Computed values

Formula	Space group	Method	Surface energy [J/m2]
ScErOS2(001) slab	No. 129	DFT (r2SCAN)	0.51